the Si_Al substitution at the CSL Σ7 (321)[-111] symmetric tilt boundary in RuAl (CsCl structure) (substituting on the most open Al site, one solute atom per 1.00 nm²) was studied in DFT (r2SCAN) (remark: not checked against measurements), where its energy change on moving the solute from a substitutional site in bulk RuAl to the segregation site equals 0.35 eV.